amorphous SiO2 between Ru(0001) electrodes with 1.1 more O per nm², Ru atom (bonded to 9 Ru at 2.55 to 2.75 Å; in the electrode's outer plane) in a stack
functional: LAK ΔSCF on r2SCAN geometries
remark: atoms' shifts narrowly missed their lab check; one small model of the interface
Ru 3d binding energy relative to gas-phase RuO₄ (solid referenced to the Fermi level, gas to the vacuum level): -15.70 eV
Ru 3d core-level shift relative to the mean binding energy inside the electrode: -0.47 eV

Ru(0001)/a-HfO₂/Ru(0001), Ru atom (bonded to 1 O at 2.17 Å, 9 Ru at 2.62 to 2.75 Å and 1 Hf at 3.57 Å; in the electrode's outer plane) in a stack
functional: r2SCAN ΔSCF
remark: atoms' shifts narrowly missed their lab check; one small model of the interface; the stack has a lower, rebuilt form
Ru 3d binding energy relative to gas-phase RuO₄ (solid referenced to the Fermi level, gas to the vacuum level): -15.37 eV
Ru 3d core-level shift relative to the mean binding energy inside the electrode: -0.23 eV